{"formula": "Te2 Tl1 Tm1", "sg": "R-3m, no. 166", "xc": "optB86b-vdW+U+SOC", "remark": "not the ground state; doubtful: the run may have ended in a false, metastable or unconverged electronic or spin state", "N(E) within ~0.2 eV of EF [states/eV per atom]": 0.760, "maximum local spin moment [μ_B]": 1.718, "maximum absolute m_orb over all atomic sites [μ_B]": 2.560}
{"formula": "In5 N2 P2 Sb1", "sg": "I-4m2, no. 119", "xc": "GGA-PBEsol", "N(E) within ~0.2 eV of EF [states/eV per atom]": 0.164}
{"formula": "Ge3 In1 Ir4 Mg2", "sg": "P-4m2, no. 115", "xc": "r²SCAN", "remark": "doubtful", "N(E) within ~0.2 eV of EF [states/eV per atom]": 0.287}
{"formula": "MgNi2Al", "sg": "P4/mmm", "xc": "r²SCAN", "N(E) within ~0.2 eV of EF [states/eV per atom]": 0.504, "average band velocity magnitude at EF [10⁵ m/s]": 4.836, "VRH shear modulus G [GPa]": 55.80, "Young's modulus (Voigt–Reuss–Hill average) [GPa]": 145.5, "C11 [GPa]": 171.4, "C12 [GPa]": 97.88}
{"formula": "Cd1 Hg1 Se4 Sn2", "sg": "P2/m, no. 10", "xc": "r²SCAN", "N(E) within ~0.2 eV of EF [states/eV per atom]": 0.241}
{"formula": "Pt2 S1 Se1 Sn1 Te4", "sg": "Cm, no. 8", "case": "sheared by +3% between the [001] and [010] axes", "xc": "DFT-LDA", "N(E) within ~0.2 eV of EF [states/eV per atom]": 0.210}
{"formula": "Mg2Sc2Co", "sg": "I4/mmm", "case": "at 8 GPa", "xc": "LAK", "remark": "doubtful", "N(E) within ~0.2 eV of EF [states/eV per atom]": 0.292}
{"formula": "Ge1 Pd1 Pt1", "sg": "P63mc, no. 186", "case": "(0001) plane strained biaxially by +2.4%", "xc": "DFT-LDA", "N(E) within ~0.2 eV of EF [states/eV per atom]": 0.381, "elastic strain energy [meV atom⁻¹]": 7.758, "average in-plane stress (σxx + σyy)/2 (tensile > 0) [GPa]": 3.476}
{"formula": "Ba2 Bi1 N6 Sc1", "sg": "P4/mmm, no. 123", "xc": "HSE", "N(E) within ~0.2 eV of EF [states/eV per atom]": 0.785}
{"formula": "Mn1 Nb1 Ta1", "sg": "P3m1, no. 156", "xc": "HSE", "N(E) within ~0.2 eV of EF [states/eV per atom]": 0.439, "average band velocity magnitude at EF [10⁵ m/s]": 6.606}
{"formula": "Cd3 S3 Se1 Sn1", "sg": "P4/mmm, no. 123", "case": "constrained to the Cd3ZnS3Se lattice", "xc": "WC", "N(E) within ~0.2 eV of EF [states/eV per atom]": 0.159}
{"formula": "Mo3 W4", "sg": "I4/mmm, no. 139", "case": "+1% uniaxial strain parallel to [110]", "xc": "GGA-PBEsol", "remark": "doubtful", "N(E) within ~0.2 eV of EF [states/eV per atom]": 0.490}
{"formula": "Al1 V3", "sg": "Cmcm, no. 63", "xc": "GGA-PBEsol", "remark": "doubtful: the average over energy may be far from the value at the Fermi level itself, and can even change the other way", "N(E) within ~0.2 eV of EF [states/eV per atom]": 0.755}
{"formula": "Ge2 S2 Se1 Te1", "sg": "Pm, no. 6", "case": "+1.5% biaxial strain in (100), no Poisson relaxation", "xc": "rev-vdW-DF2", "N(E) within ~0.2 eV of EF [states/eV per atom]": 0.316, "average in-plane stress (σxx + σyy)/2 (tensile > 0) [GPa]": 1.973}
{"formula": "Al4 Mg1 Y1", "sg": "F-43m, no. 216", "case": "constrained to the CaMgAl4 lattice", "xc": "HSE12s", "N(E) within ~0.2 eV of EF [states/eV per atom]": 0.510}
{"formula": "Ca1 O1 Pd1 S2", "sg": "Cmcm, no. 63", "case": "constrained to the SrPdS2O lattice", "xc": "vdW-DF3-opt2", "N(E) within ~0.2 eV of EF [states/eV per atom]": 0.460}
{"formula": "WAu2Ni2", "sg": "C2/m", "case": "on the lattice of WPt2Ni2", "xc": "AM05", "N(E) within ~0.2 eV of EF [states/eV per atom]": 0.616}
{"formula": "Pb1 V1", "sg": "P213, no. 198", "xc": "BEEF-vdW", "N(E) within ~0.2 eV of EF [states/eV per atom]": 0.925}
{"formula": "Al2 C2 Nb1 Zr3", "sg": "P3m1, no. 156", "case": "constrained to the Zr3NbIn2C2 lattice", "xc": "LAK", "N(E) within ~0.2 eV of EF [states/eV per atom]": 0.365}
{"formula": "Mn2 Nb1 Te6", "sg": "C2/m, no. 12", "case": "(010) plane strained biaxially by +1.6%", "xc": "optB88-vdW", "N(E) within ~0.2 eV of EF [states/eV per atom]": 0.534, "spin polarization P close to the Fermi level [%]": -36.94, "maximum local spin moment [μ_B]": 2.647}
{"formula": "Ag2 Hg1 Pb1 S2 Te2", "sg": "C2, no. 5", "case": "+1% uniaxial strain parallel to [010]", "xc": "r²SCAN", "N(E) within ~0.2 eV of EF [states/eV per atom]": 0.168, "elastic strain energy [meV atom⁻¹]": 0.161, "σ (uniaxial, tension positive) [GPa]": 0.181}
{"formula": "MnPt7", "sg": "Cmmm", "case": "-1.5% biaxial strain in the (001) plane", "xc": "r²SCAN", "N(E) within ~0.2 eV of EF [states/eV per atom]": 1.048, "spin polarization P close to the Fermi level [%]": 15.11, "maximum local spin moment [μ_B]": 3.904}
{"formula": "Fe1 Si2 V2", "sg": "P4/mbm, no. 127", "xc": "HLE17", "N(E) within ~0.2 eV of EF [states/eV per atom]": 0.692, "spin polarization P close to the Fermi level [%]": 19.58, "maximum local spin moment [μ_B]": 2.461}
{"formula": "Al4 Ni1 Pt2", "sg": "R-3m, no. 166", "xc": "r²SCAN", "N(E) within ~0.2 eV of EF [states/eV per atom]": 0.393, "VRH shear modulus G [GPa]": 42.53, "Young's modulus (Voigt–Reuss–Hill average) [GPa]": 117.6, "C11 [GPa]": 262.7, "C12 [GPa]": 137.6, "C13 [GPa]": 108.3}
{"formula": "C2 Si1 W1", "sg": "R3m, no. 160", "xc": "r²SCAN+rVV10", "N(E) within ~0.2 eV of EF [states/eV per atom]": 0.392, "average band velocity magnitude at EF [10⁵ m/s]": 3.491}
{"formula": "Ga5 Pt2", "sg": "R-3m, no. 166", "xc": "r²SCAN+rVV10", "N(E) within ~0.2 eV of EF [states/eV per atom]": 0.308}
{"formula": "Ge1 In1 Nb1 Ta1", "sg": "P-3m1, no. 164", "xc": "MGGAC", "N(E) within ~0.2 eV of EF [states/eV per atom]": 0.670}
{"formula": "In2SnP", "sg": "P63/mmc", "xc": "optPBE-vdW", "N(E) within ~0.2 eV of EF [states/eV per atom]": 0.433}
{"formula": "Pt1 Te4 Ti1", "sg": "P2/m, no. 10", "xc": "LDA (VWN)", "N(E) within ~0.2 eV of EF [states/eV per atom]": 0.660}
{"formula": "Sr2CuO3", "sg": "Immm", "case": "+3% biaxial strain in the (100) plane", "xc": "r²SCAN", "N(E) within ~0.2 eV of EF [states/eV per atom]": 0.122, "elastic strain energy [meV atom⁻¹]": 19.91, "average in-plane stress (σxx + σyy)/2 (tensile > 0) [GPa]": 7.142}
{"formula": "Ga2 Ni2 Se5", "sg": "P-3m1, no. 164", "xc": "HSE", "N(E) within ~0.2 eV of EF [states/eV per atom]": 0.356}
{"formula": "Ge1 S2 Se2 W1", "sg": "P-3m1, no. 164", "xc": "r²SCAN", "N(E) within ~0.2 eV of EF [states/eV per atom]": 0.208}